Computed values

According to r2SCAN meta-GGA, MoMnIrGe [No. 216] ([001] axis strained by +2%, remaining dimensions unchanged) (remark: doubtful) has a density of states N(E) averaged over approximately E_F ± 0.2 eV of 0.329 states/eV per atom, an avg. Fermi velocity v_F of 3.006 10⁵ m/s, a spin polarisation of the electronic states near the Fermi level of 81.38 %, a largest single-site spin moment (m_max) of 3.337 μB, a m_L (most magnetic element) of 0.048 μB and a total energy per atom referenced to zero strain of 5.310 meV atom⁻¹.
At the v2-sregTM level, TaCoNiTi [F-43m] shows a density of states N(E) averaged over approximately E_F ± 0.2 eV of 0.986 states/eV per atom, an avg. Fermi velocity v_F of 2.710 10⁵ m/s, a spin polarisation of the electronic states near the Fermi level of 31.30 % and a largest single-site spin moment (m_max) of 1.281 μB.
At the DFT (PBEsol) level, Ba2Pt2Pd2As3 [No. 119] shows a density of states N(E) averaged over approximately E_F ± 0.2 eV of 0.441 states/eV per atom, a G_VRH of 37.78 GPa, a Hill Young's modulus E_H of 100.7 GPa, an elastic stiffness coefficient c11 of 144.7 GPa, an elastic stiffness coefficient c12 of 72.68 GPa and an elastic stiffness coefficient c13 of 76.35 GPa.
According to DFT (PBEsol), Zr2Ta2NbCo [No. 12] (remark: doubtful: the average over energy may be far from the value at the Fermi level itself, and can even change the other way) has a density of states N(E) averaged over approximately E_F ± 0.2 eV of 0.791 states/eV per atom.